Computed values

| compound | symmetry | case | method | mean density of states in a window of roughly ±0.2 eV centred on EF [states/eV per atom] |
|---|---|---|---|---|
| SrRhNi | Imma | on the lattice of CaRhNi | r²SCAN+rVV10 | 0.638 |
| Rh₃Ag₂Sb | No. 164 | biaxial ε∥ = +2.4%, (0001) plane | optB86b-vdW | 0.955 |